Simulation summary

Task: estimate the r²SCAN+rVV10 result for one O2 molecule on monolayer h-BN (free-standing) with a triangular 9-atom pore formed by removing six B and three N, one H per rim atom on all 9 rim atoms (physically adsorbed).
Answer: O-O bond length in the molecule 1.223 angstrom, largest sheet-atom displacement 0.02 angstrom and total spin magnetic moment 2 Bohr magnetons